Simulation summary

compound, symmetry, case, theory, remark, result, measured
Cd4HgS5, "Imm2, #44", "(001) in-plane biaxial strain of +3%, no out-of-plane cell relaxation", DFT-PBEsol, -, "hole mass (harmonic mean over directions) 0.183 m_e; energy relative to the unstrained cell 16.77 meV/atom; mean in-plane stress, positive in tension 3.385 GPa", -
HfZr3O8, P-4m2, -1.5% biaxial strain in the (001) plane, DFT-PBEsol, doubtful, hole mass (harmonic mean over directions) 1.155 m_e, -
cubic SrTiO3, Pm-3m, at 5 GPa, DFT-PBEsol, doubtful, hole mass (harmonic mean over directions) 1.093 m_e, -
Zn2STe, "P-4m2, #115", "(110) in-plane biaxial strain of -2.25%, no out-of-plane cell relaxation", rev-vdW-DF2, -, "hole mass (harmonic mean over directions) 0.218 m_e; energy relative to the unstrained cell 9.965 meV/atom; mean in-plane stress, positive in tension -2.961 GPa", -
2H-silicon carbide, -, -1% strain applied along the [0001] axis, DFT (LDA), -, "hole mass (harmonic mean over directions) 0.631 m_e; energy relative to the unstrained cell 1.810 meV/atom; uniaxial stress, positive in tension -5.775 GPa", "unstrained SiC (6H, P63mc): hole mass = 1 m_e"
InAlS3, "Cm, #8", -3% strain applied along the [010] axis, revPBE+D3(BJ), -, "hole mass (harmonic mean over directions) 0.580 m_e; energy relative to the unstrained cell 6.554 meV/atom; uniaxial stress, positive in tension -3.631 GPa", -
YSeH, "P-6m2, #187", under biaxial strain of +1.5% in the (0001) plane, mBJ+SOC, -, hole mass (harmonic mean over directions) 0.298 m_e, -
beta-tridymite SiO2, P63/mmc, +0.8% biaxial strain in the (10-10) plane, DFT-PBE, doubtful, hole mass (harmonic mean over directions) 1.490 m_e, -